compound & space group & case & theory & remark & result \\
\hline
intermetallic SrMgAgAl2 & Imm2 & neutral vacant aluminum site (VAl) (5-fold site), 25-atom cell, chemical potentials of the pure elements & PET-OMat-S (machine-learned potential) & - & formation energy 0.8 eV \\
Ga5NP4(100) surface & Imm2 & 3.7 Å slab & PBEsol & - & IP 5.8 eV \\
Al8PAs7 & R3 & neutral P interstitial, 64-atom cell, from the pure elements & LDA & doubtful: it includes the strain energy of another functional's geometry & formation energy 1.9 eV \\
intermetallic Hf6CoZn2 & P-62m & - & LDA & - & DOS within ~0.4 eV of E_F 1.142 states/eV per atom \\